Calculated properties

Task: estimate the r²SCAN result for Au4Pd2Pu (space group I4/mmm, no. 139).
Answer: quadrupole coupling size (Au) 278 MHz and highest NQR line (Au) 155 MHz

Task: estimate the r²SCAN+rVV10 result for AcCsHgTe3 (space group Cmcm, no. 63).
Answer: quadrupole coupling size (Hg) 159 MHz, highest NQR line (Hg) 80.9 MHz and field gradient's asymmetry (Ac) 0.04

Task: estimate the r²SCAN result for V14CrIr (space group Cmmm).
Answer: quadrupole coupling size (Ir) 61.7 MHz and highest NQR line (Ir) 34.7 MHz

Q: What does r²SCAN+rVV10 give for Cl6HgPaSr (space group P-31c, no. 163)?
A: The quadrupole coupling size (Hg) is 9.30 MHz and the highest NQR line (Hg) is 4.65 MHz.

Task: estimate the r²SCAN result for NbIr2Cu (space group I4/mmm).
Answer: quadrupole coupling size (Ir) 288 MHz and highest NQR line (Ir) 144 MHz

Q: What does r²SCAN+rVV10 give for C5H9AuBr3N (space group Pnma, no. 62)?
A: The quadrupole coupling size (Au) is 285 MHz and the highest NQR line (Au) is 147 MHz.

Task: estimate the r²SCAN result for Mg4IrPt3 (space group P4/mmm).
Answer: quadrupole coupling size (Ir) 26.9 MHz and highest NQR line (Ir) 13.4 MHz

Q: What does r²SCAN give for Au2Nb2Ta3 (space group P-1, no. 2)?
A: The quadrupole coupling size (Au) is 146 MHz and the highest NQR line (Au) is 78.1 MHz.

Q: What does r²SCAN give for Ir2LaP (space group P6222, no. 180)?
A: The quadrupole coupling size (Ir) is 592 MHz and the highest NQR line (Ir) is 302 MHz.

Q: What does r²SCAN give for Ir2Mg5Sr (space group Immm, no. 71)?
A: The quadrupole coupling size (Ir) is 74.4 MHz and the highest NQR line (Ir) is 41.9 MHz.

Task: estimate the r²SCAN result for Ir3ScSi7 (space group R-3c, no. 167).
Answer: quadrupole coupling size (Ir) 198 MHz and highest NQR line (Ir) 105 MHz

Q: What does r²SCAN give for Ca3Sr2Zn2 (space group C2/m, no. 12)?
A: The quadrupole coupling size (Zn) is 5.78 MHz and the highest NQR line (Zn) is 1.70 MHz.